Simulation summary

r2SCAN predicts that a La_Ba center (site 3 of 4) in Ba7In3O2 (barium indium oxide) [P2/m] (1-in-14 replacement) has a lattice parameter a of 5.367 Å, a unit-cell parameter b of 5.570 Å, a unit cell dimension c of 13.51 Å, an average distance from the impurity site to the 2 nearest atoms of 2.407 Å and a relative variation of the volume per atom of -1.570 %.
r2SCAN predicts that Sn substituting for Zr in CrTi2ZrN4 [P4/mmm] (1 in 4) has an average DOS within approximately ±0.4 eV of the Fermi level of 0.393 states/eV per atom, a spin polarization around the Fermi energy of 0.55 % and a largest local magnetic moment (spin contribution) of 2.741 Bohr magnetons.
SG4 gives a neutral O_i center in Cu2In intermetallic [Cmcm] (36-atom host supercell) an average DOS within approximately ±0.4 eV of the Fermi level of 0.284 states/eV per atom.
EV93 gives a neutral W_Te center in a sheet of STeW (48-atom host supercell) a total magnetization of the cell of 2 Bohr magnetons and a largest local magnetic moment (spin contribution) of 1.223 Bohr magnetons.
HSE06 predicts that As3Be2PSi2 [C2] has a computed largest spacing between adjacent energy levels near the Fermi level of 1.580 eV and a computed HOMO-LUMO gap of 1.580 eV.
PET-OMat-S (machine-learned potential) predicts that SSe5Sn6 [C2/m] has a lowest optical-branch frequency at the BZ center (negative for an imaginary mode) of -49.38 cm-1.
r2SCAN gives a Pt_Os center in NpOs2Si2 (neptunium osmium silicide) [I4/mmm] (1-in-10 replacement) an average DOS within approximately ±0.4 eV of the Fermi level of 0.570 states/eV per atom, a spin polarization around the Fermi energy of 23.45 %, a total magnetization of the cell of 18.7 Bohr magnetons and a largest local magnetic moment (spin contribution) of 3.590 Bohr magnetons.
r2SCAN predicts that CsOsF6 (cesium osmium fluoride) [R-3m] (remark: doubtful: two programs disagree under PBEsol) has an index of refraction n for 193 nm light of 1.415.
SevenNet-0 (machine-learned potential) gives a neutral V_Sb center in Sr4Sb3 (strontium antimonide) [I-43d] (28-atom supercell, Sr-rich conditions) an energy of formation of -1.27 eV.
rev-vdW-DF2 predicts that Ti6Ga2C (titanium gallium carbide) [Fm-3m] has a computed band-gap energy of 0.00 eV.
HSE06 predicts that a (010) slab of RbNa5As2 (rubidium sodium arsenide) [Immm] (4.5 Å thick film) has an E_vac − E_CBM of 2.04 eV.
PBEsol predicts that a (10-10) slab of ZrNiAuAl intermetallic [P-3m1] (11.0 Å thick film) has a specific surface energy of 2.24 J/m2.
PBEsol+SOC gives a (100) slab of RuCo2CuAl4 intermetallic [I4/mmm] (3.9 Å thick film) a largest local magnetic moment (spin contribution) of 1.163 Bohr magnetons and a max. abs. orbital moment on a single atom of 0.128 Bohr magnetons.
BEEF-vdW gives a substitutional vanadium atom in fcc Ni (1-in-27 replacement) (remark: doubtful) an average DOS within approximately ±0.4 eV of the Fermi level of 1.481 states/eV per atom, a spin polarization around the Fermi energy of -57.07 %, a total magnetization of the cell of 12.55 Bohr magnetons and a largest local magnetic moment (spin contribution) of 0.613 Bohr magnetons.
LDA gives a Sn_P center in Cd2GeP4Si [I-4] (1-in-20 replacement) (remark: doubtful: it includes the strain energy of another functional's geometry) an energy of substitution of 1.70 eV.
HSE06 predicts that Al6AsP5 [R3] has a computed band-gap energy of 2.61 eV.